DFT results

* CoScC<sub>2</sub> (P4/nmm, no. 129): r2SCAN+rVV10 volume 9.9 Å³ per atom